Simulation summary

initially bare GaAs(110), then modified (added Cl: 3.0 per nm²), recoil ejection of As from the surface, kick along the outward normal to the As atom, which has 2 As-Ga and 1 As-As bonds to the surface and lies 0.50 Å below the highest atom, 1.35 nm² cell at 0 K | r2SCAN molecular dynamics (remark: not checked against measurements) | threshold recoil energy 6.17 eV | ratio of the threshold recoil energy to the frozen-atom removal energy 1.21
Si0.5Ge0.5(100)-(2×1) with one H per dimer atom plus 3.3 additional O per nm², recoil ejection of SiH from the surface, collective outward surface-normal kick of SiH, 1 Si-Ge and 2 Si-O substrate bonds, Si 1.36 Å below the highest atom, 1.22 nm² cell, 0 K | r2SCAN molecular dynamics (remark: not checked against measurements) | threshold recoil energy 15.2 eV | ratio of the threshold recoil energy to the frozen-atom removal energy 1.39